First-principles data

LAK run on AuNiPdGe (space group P3m1) finished: average DOS within approximately ±0.2 eV of the Fermi level = 0.510 states/eV per atom